Computed values

Calculations on a neutral vacancy on the yttrium sublattice (VY) in a sheet of yttrium(III) bromide (supercell of 32 atoms) with DFT-PBEsol yield a net spin moment of the cell of 3 μB and a largest spin moment on one atom of 0.416 μB.